Computed values

Formula & Symmetry & Case & Method & Density of states within about 0.4 eV of the Fermi level [states/eV per atom] \\
\hline
CNNb$_{2}$ & P-3m1 & biaxially strained by +2% in the (0001) plane & DFT-PBEsol & 0.423 \\